Simulation summary

At the MACE-MPA-0+D3(BJ) (machine-learned potential) level, Pb2Cs2Br5Cl (space group I4/mmm) shows a θD^el of 135.7 K.
According to DFT-PBEsol, the (100) surface plane of Zn6TeS2Se3 (space group C2) (6.0 Å film) has a specific surface energy of 0.48 J/m².
According to DFT-PBEsol, ZnSnO3 (space group C2/m) has a min. optical phonon freq. at Γ (imag. as negative) of 83.17 1/cm.
At the PET-OMat-S (machine-learned potential) level, AlZr2N3 (space group I4/mmm) shows an average volume per atom of 11.2 Å^3/atom.
At the DFT (r2SCAN) level, hexagonal Laves phase Os2Zr shows a lattice constant a of 5.199 Å and a lattice constant c of 8.580 Å. Measurements on it find a = 5.219, c = 8.538 Å (C14).
At the SevenNet-0+D3(BJ) (machine-learned potential) level, SnCdMgGeO6 (space group R3) shows an elastic stiffness c44 of 45.44 GPa, an ω_max(Γ) of the simulation cell of 644.7 1/cm, an alloy formation enthalpy from the R3 parent compounds MgCdSn2O6 and MgCdGe2O6 of 11.61 meV atom⁻¹, a VRH Poisson's ratio of 0.333, a longitudinal acoustic velocity (polycrystalline average) of 6.148 km/s and an aggregate shear-wave velocity VS of 3.074 km/s.
According to LDA+SOC, a nanosheet of ZrTe2 (space group P-3m1) (1 layer) has a mean density of states in a window of roughly ±0.2 eV centred on EF of 0.366 states/eV per atom.
At the AM05 level, the (010) surface of In2GaAlN4 (space group Cm) (6.7 Å film) shows an electron affinity (EA) of 4.25 eV.
According to PET-MAD-S 1.6 (machine-learned potential), Ba2Se3S (space group P1) has a formation enthalpy of -1.65 eV atom⁻¹.
At the DFT-PBE level, SnGe (space group Iba2) (remark: doubtful: it includes the strain energy of another functional's geometry) shows a mixing enthalpy (reference states: Sn and Ge, both in space group Ia-3) of 22.15 meV atom⁻¹.
According to DFT-PBE, Ag substituting for Au in AuBe (space group P213) (1 in 16) (remark: doubtful) has a mean density of states in a window of roughly ±0.4 eV centred on EF of 0.201 states/eV per atom.
At the SevenNet-0 (machine-learned potential) level, a neutral Sc-on-In antisite in YScInN3 (space group P3m1) (24-atom cell, from the pure elements) shows a formation energy of -4.59 eV.